Computed values

- alpha-MoO3 (Pnma): rev-vdW-DF2 hole mass (harmonic mean over directions) 1.663 m_e